Simulation summary

crystal & system & method & remark & result \\
\hline
CF2 adsorbed on bare anatase TiO2(001) & coverage 0.78 per nm², reacted: split into CF (on O and Ti) and F (on Ti), 1 C-F bond opened & r2SCAN+rVV10 & not checked against measurements; the real surface's reconstruction is left out; the surface is metastable, as it has a lower form; other products may be lower & energy of reactive adsorption from the gas phase, negative for exothermic adsorption -3.68 eV \\
amorphous In-Zn-O with In:Zn = 1:5 & Zn atom (bonded to 4 O; to 5 O without the defect; 2.31 Å from the defect) at an O vacancy (charge 0; the missing O was bonded to 2 In and 2 Zn; nearest metals Zn at 1.7 Å, In at 1.9 Å, In at 2.3 Å, Zn at 2.3 Å and Zn at 2.9 Å) & HSE06 on r2SCAN geometries & such values missed their lab check; a learned potential made the glass; it may ionize in a larger cell & C_Q(⁶⁷Zn) 14.0 MHz \\
(100) silicon with a 2×1 dimer reconstruction and every dimer atom singly H-terminated & etch step F2(g) → F (on the site's neighbour Si) + F (on the site's own Si), with the surface's Si-Si parted (the first reaction of F2 near the Si-Si dimer bond of (*Si)2(*SiH)SiH; doped with As; As in place of a subsurface Si, two bonds from the site), 1.18 nm² cell & HSE06-D3(BJ)//r2SCAN+rVV10 & not checked against measurements; a state is metallic, and so sensitive to the k-mesh; for very heavy doping, and the dopant's effect is uncertain by about 0.1 eV; its electronic state is in doubt & reaction energy from separated reactants to product -6.55 eV \\
clean rutile GeO$_{2}$(110) slab & ordered monolayer of the thiol C4H10S (R-SH → RS* + H*, R = butyl, H* on a surface anion), 3.74 molecules per nm², 2 per cell & optB88-vdW on rev-vdW-DF2 geometries & not checked against measurements; sensitive to the slab's thickness & energy change per molecule on reaction of the gas with the uncoated surface (negative if energy is released) -1.59 eV \\